Computed values

- SrPbMgH6 [#156]: WC hole effective mass m_h* harmonically averaged over directions 0.493 m0
- YFeI [#164]: DFT-LDA (remark: doubtful: it includes the strain energy of another functional's geometry) ΔH_f -1.02 eV atom⁻¹
- Al3B4N6As [#160], (0001)-plane biaxial strain: -0.8%: r2SCAN meta-GGA mean atomic volume 8.9 A^3/atom
- Ni3AuSn2 [P6/mmm], P6/mmm order with 67% unlike pairs: r2SCAN meta-GGA mean atomic volume 16.7 A^3/atom
- InY2Pd3 [P4/mmm]: HSE06 hybrid DFT ΔH_f -0.93 eV atom⁻¹
- ScTi3Bi2P2 [#156]: r2SCAN meta-GGA density 7.051 g/cc, average distance from each atom to its closest neighbor 2.594 angstrom, a-axis lattice constant 3.713 angstrom, c 13.18 angstrom, ⟨d_NN⟩ (Sc site, 3-fold coordination) 2.587 angstrom
- Cd5SSeTe3 [R3m]: MACE-MPA-0 (machine-learned potential) lowest zone-centre optic mode frequency (negative when imaginary) 20.63 cm-1
- Co4As4Te3Se [#146], fixed Ir4As4Te3Se cell: LAK theoretical minimum direct band gap 0.993 eV